DFT results

Calculations on tantalum pentoxide (C2/m) (started as C2) with DFT (LDA) yield a minimum Ta–neighbor distance d_min of 1.891 Å.
Calculations on lithium tantalate (C2/c) with DFT-PBE yield a minimum Ta–neighbor distance d_min of 1.928 Å.
Calculations on lutetium tantalate (P2/c) with DFT-PBE yield a minimum Ta–neighbor distance d_min of 1.902 Å.